Calculations on tetragonal As1 B1 Si2 [I$\bar{4}$2d] with DFT (r2SCAN) yield an optical dielectric constant calculated with r2SCAN of 11.04. With DFT (r2SCAN), we obtain for orthorhombic Mg1 O4 Se1 [Pnma] a magnetic moment of 0.0 μB/atom. Calculations on triclinic As7 Au1 In8 S32 [P1] with r2SCAN+rVV10 yield a calculated band gap E$_g$ of 0.4 eV. Calculations on rhombohedral B2 O6 Pb3 [R$\bar{3}$] with r2SCAN+rVV10 yield a bulk modulus of 31 GPa. Calculations on a $\mathrm{Ag_{i}}$ center in calciotantite (CaTa$_4$O$_{11}$) with the study of a defect (r2SCAN, against HSE06's band edges) yield a mid-gap defect formation energy in the most favourable chemical-potential limit of 0.43 eV and an interstitial formation energy at mid-gap (elemental reference) of 0.43 eV. Calculations on rhombohedral Bi1 Ga1 O6 Sr1 Ti1 [R3] with r2SCAN+U yield an E$_{form}$ of -2.6 eV atom⁻¹. Calculations on a (111)-oriented orthorhombic Cu1 Ge1 Si2 Sr2 surface [Fmmm] with DFT (r2SCAN) yield an E$_{surf}$ of 0.9 J/m^2. With r2SCANh, we obtain for Mg7Zn16BiAs16 [C2/m] an E$_{form}$ of -0.4 eV atom⁻¹. Calculations on PbZr4Se8 [R-3m] with r2SCAN+rVV10 yield a mean atomic volume of 27 Å^3/atom. With DFT (r2SCAN), we obtain for tetragonal Fe14 In1 Si1 [P4/mmm] a D$_{calc}$ of 7.71 g/cm3, a formation energy with respect to competing phases of 130 meV atom⁻¹, a cohesive energy per atom of 4.46 eV atom⁻¹ and a D(E$_F$) of 0.58 per eV per atom. With DFT (r2SCAN), we obtain for the (103) surface of FeCo3Ga2 [P4/mmm] an E$_{surf}$ of 2.0 J/m^2. With r2SCAN+rVV10, we obtain for TaSiAs [P4/nmm] an E$_{form}$ of -0.6 eV atom⁻¹. Calculations on zinc-blende MgSe [F$\bar{4}$3m] with hybrid DFT (HSE06) yield a calculated minimum direct band gap of 3.64 eV. Experimentally, it has a band gap of 4.05 eV (zinc blende, 300 K). With DFT (r2SCAN), we obtain for hexagonal Al1 Ir1 U1 [P$\bar{6}$2m] a D$_{calc}$ of 13.34 g/cm3, a formation energy with respect to competing phases of -77 meV atom⁻¹, a cohesive energy per atom of 6.20 eV atom⁻¹ and a D(E$_F$) of 0.60 per eV per atom. Calculations on a (201)-oriented monoclinic S3 Sc4 Se2 surface [C2/m] with DFT (r2SCAN) yield a workfunction of 3.7 eV. With r2SCAN+U+rVV10, we obtain for hexagonal Mo3 O8 Zn2 [P6$_3$mc] an E$_{form}$ of -1.9 eV atom⁻¹. With the study of doping limits (r2SCAN+rVV10, against HSE06's band edges), we obtain for orthorhombic Ba1 Ge2 O5 [Cmce] an n-type dopability limit below the conduction-band minimum (CBM) of -0.15 eV, a p-type Fermi-level pinning energy above the valence-band maximum of 1.13 eV and a lower of the n-type and p-type doping limits of -0.15 eV. With hybrid DFT (HSE06), we obtain for paraelectric LiNbO$_3$ a calculated band gap E$_g$ of 3.9 eV. When LiNbO3 (R3c) is measured, the optical gap is 3.8 eV (optical absorption). With DFT (r2SCAN), we obtain for a (111)-oriented A15 W surface an E$_{surf}$ of 4.0 J/m^2. In the lab, W (Im-3m) shows a mean surface energy of 2.8 J/m² (solid-vapor surface). With the study of a defect in DD-RSH-CAM (with r2SCAN's lattice and size correction), we obtain for a $\mathrm{Tl_{i}}$ center in tetragonal In1 S1 [I4/mmm] a depth of the deepest CTL from the closest band edge (DD-RSH-CAM functional) of 0.26 eV. Calculations on a (11$\bar{2}$1)-oriented hexagonal Ge1 Hf3 Ru3 Sb2 surface [P$\bar{6}$2m] with DFT (r2SCAN) yield an E$_{surf}$ of 1.4 J/m^2. Calculations on orthorhombic ordered Ga$_{0.2}$Al$_{0.8}$As [Imm2] with DFT (r2SCAN) yield a modulus of rigidity of 45 GPa and an E of 113 GPa. Calculations on tetragonal Bi4 Sc5 Te1 [I4/m] with r2SCAN+rVV10 yield an E$_{form}$ of -1.0 eV atom⁻¹. With the study of adsorption in BEEF-vdW (on RPBE's structures), we obtain for a (103)-oriented tetragonal Ge2 Ni2 Sr1 surface [I4/mmm] a BEEF-vdW error estimate for E$_{ads}$(H) of 0.10 eV, a BEEF-vdW error estimate for E$_{ads}$(S) of 0.15 eV and a spread of the difference between the H* and S* binding energies across the BEEF-vdW ensemble of 0.14 eV.